formula; space group; case; method; remark; result
orthorhombic AuIn; Pnma; uniaxial strain ∥ [100]: +3.6%, transverse dimensions constant; r2SCAN meta-GGA; doubtful; energy relative to the unstrained cell 8.700 meV/atom
stannite Cu2HgSnSe4; -; (001) in-plane biaxial strain of -1.2%; PET-OMAD-S (machine-learned potential); -; "energy relative to the unstrained cell 1.048 meV/atom; mean in-plane stress, positive in tension -0.607 GPa"
rhombohedral Ta6Al7; R-3m; uniaxially strained by -2% along [11-20]; EAM (force field); -; "energy relative to the unstrained cell 2.160 meV/atom; uniaxial stress, positive in tension -1.983 GPa"
monoclinic BaAuAg; C2/m; uniaxial strain ∥ [100]: -2.25%, transverse dimensions constant; MACE-MPA-0 (machine-learned potential); -; "energy relative to the unstrained cell 2.761 meV/atom; uniaxial stress, positive in tension -1.342 GPa"
orthorhombic Cs2GeClBr3; Immm; (001) in-plane biaxial strain of -3%; PET-OMAD-S (machine-learned potential); -; "energy relative to the unstrained cell 10.60 meV/atom; mean in-plane stress, positive in tension -1.704 GPa"
monoclinic AlNbO4; -; uniaxially strained by +1.5% along [010]; DFT (PBEsol); -; "energy relative to the unstrained cell 2.219 meV/atom; uniaxial stress, positive in tension 4.029 GPa"
3R-CuInO2; -; under +3% shear between [1-100] and [11-20]; r2SCAN meta-GGA; -; "energy relative to the unstrained cell 2.093 meV/atom; shear stress 1.635 GPa"
Al2Se3; Pna21; -0.8% uniaxial strain along [100]; PET-OMAD-S+D3(BJ) (machine-learned potential); -; "energy relative to the unstrained cell 0.406 meV/atom; uniaxial stress, positive in tension -0.759 GPa"
cubic SnO2; Fd-3m; uniaxially strained by -1.2% along [110]; DFT (PBEsol); -; "energy relative to the unstrained cell 1.041 meV/atom; uniaxial stress, positive in tension -1.721 GPa"
monoclinic YNbSe4; C2/c; under biaxial strain of +2.25% in the (100) plane, other dimensions fixed; r2SCAN meta-GGA; -; "energy relative to the unstrained cell 10.83 meV/atom; mean in-plane stress, positive in tension 3.028 GPa"
chalcopyrite ZnSnAs2; -; (001) in-plane biaxial strain of +0.75%; r2SCAN meta-GGA; -; "energy relative to the unstrained cell 0.784 meV/atom; mean in-plane stress, positive in tension 0.700 GPa"
trigonal Te; P3121; under +5.4% shear between [11-20] and [1-100]; r2SCAN+D3(BJ); -; "energy relative to the unstrained cell 3.839 meV/atom; shear stress 0.666 GPa"
2H-GeC; -; (0001) in-plane biaxial strain of -0.75%; GFN1-xTB (tight binding); -; "energy relative to the unstrained cell 1.747 meV/atom; mean in-plane stress, positive in tension -3.030 GPa"
orthorhombic Cu2SnTe3; Imm2; (010) in-plane biaxial strain of +1%; HISS; -; "energy relative to the unstrained cell 1.836 meV/atom; mean in-plane stress, positive in tension 1.004 GPa"
tetragonal RuCo2NiAl4; P4/mmm; (100) in-plane biaxial strain of -2.4%; r2SCAN meta-GGA; doubtful; "energy relative to the unstrained cell 15.74 meV/atom; mean in-plane stress, positive in tension -8.793 GPa"
trigonal SiSe2; P-3m1; under biaxial strain of +2.25% in the (0001) plane, other dimensions fixed; MACE-MPA-0+D3(BJ) (machine-learned potential); -; "energy relative to the unstrained cell 12.45 meV/atom; mean in-plane stress, positive in tension 4.053 GPa"
Cd4Pd2GaAl; P-6m2; +2.4% biaxial strain in the (0001) plane; r2SCAN meta-GGA; doubtful; energy relative to the unstrained cell 12.06 meV/atom
monoclinic NbP2; C2/m; (001) in-plane biaxial strain of +3%; WC; -; "energy relative to the unstrained cell 25.19 meV/atom; mean in-plane stress, positive in tension 8.148 GPa"
trigonal InAl5As3P3; P3m1; uniaxially strained by -1.5% along [11-20]; GFN1-xTB (tight binding); -; "energy relative to the unstrained cell 1.135 meV/atom; uniaxial stress, positive in tension -1.134 GPa"
pyrochlore-type In2Si2O7; -; under biaxial strain of +2% in the (001) plane, other dimensions fixed; HSE06 hybrid DFT; doubtful: two programs disagree under PBEsol; energy relative to the unstrained cell 14.08 meV/atom
In2Al4P3Sb3; P3m1; -2% biaxial strain in the (0001) plane; DFT (PBEsol); -; "energy relative to the unstrained cell 8.684 meV/atom; mean in-plane stress, positive in tension -2.543 GPa"
cubic Mg6SnSiNF; F-43m; uniaxial strain ∥ [111]: -2.4%, transverse dimensions constant; HSE06 hybrid DFT; -; "energy relative to the unstrained cell 4.170 meV/atom; uniaxial stress, positive in tension -3.521 GPa"
orthorhombic Ru2CoNiSi4; Cmmm; (010) in-plane biaxial strain of +0.5%; DFT (PBEsol); -; "energy relative to the unstrained cell 0.442 meV/atom; mean in-plane stress, positive in tension 1.353 GPa"
trigonal In4Bi; P-3m1; under +1.2% shear between [0001] and [11-20]; MACE-MPA-0 (machine-learned potential); -; "energy relative to the unstrained cell 0.049 meV/atom; shear stress 0.041 GPa"
rhombohedral In3GaTe2Se2; R3m; (0001) in-plane biaxial strain of +2.4%; r2SCAN+D3(BJ); -; "energy relative to the unstrained cell 7.993 meV/atom; mean in-plane stress, positive in tension 1.688 GPa"
trigonal InSiTe3; P-31m; under +1.5% shear between [11-20] and [1-100]; SevenNet-0+D3(BJ) (machine-learned potential); -; "energy relative to the unstrained cell 0.240 meV/atom; shear stress 0.171 GPa"
In5Te6; C2/m; -4.5% biaxial strain in the (010) plane; PET-OMAD-S (machine-learned potential); -; "energy relative to the unstrained cell 26.16 meV/atom; mean in-plane stress, positive in tension -3.279 GPa"
monoclinic In4NP2As; Pm; (100) in-plane biaxial strain of -1%; PET-OMat-S (machine-learned potential); -; "energy relative to the unstrained cell 1.991 meV/atom; mean in-plane stress, positive in tension -1.363 GPa"
tetragonal ZrSnSi2O8; I-4; (001) in-plane biaxial strain of +3%; SevenNet-0 (machine-learned potential); -; "energy relative to the unstrained cell 21.20 meV/atom; mean in-plane stress, positive in tension 10.69 GPa"
tetragonal Nb3MoRu2; P4/mmm; (001) in-plane biaxial strain of +2%; r2SCAN meta-GGA; -; "energy relative to the unstrained cell 16.11 meV/atom; mean in-plane stress, positive in tension 8.157 GPa"
orthorhombic Pt5Ga3; Pbam; uniaxial strain ∥ [001]: -3%, transverse dimensions constant; PET-MAD-S 1.6 (machine-learned potential); -; "energy relative to the unstrained cell 10.85 meV/atom; uniaxial stress, positive in tension -8.050 GPa"
rhombohedral KNa2YCl6; R3; (0001) in-plane biaxial strain of -1.5%; MACE-MPA-0 (machine-learned potential); -; "energy relative to the unstrained cell 1.222 meV/atom; mean in-plane stress, positive in tension -0.440 GPa"